* gaseous [Pb(OMe)2]2: PBE0-D3(BJ) shortest center-to-ligand Pb-O distance 2.098 Å, longest lead-oxygen distance from centre to ligand 2.283 Å, intrinsic atomic orbital (IAO) charge of the central Pb atom 0.98 e, net atomic charge of the central lead atom by Bader partitioning 1.31 e, central atom–central atom distance 3.642 Å
* gaseous Pb(OH)4⁻, doublet, anion of: tetrahydroxolead: ωB97X-D3(BJ) length of the shortest bond between central Pb and ligand O 2.139 Å, maximum Pb–O distance (central atom to ligand) 2.222 Å, smallest O–Pb–O bond angle 90 deg, θ_max(O–Pb–O) 169 deg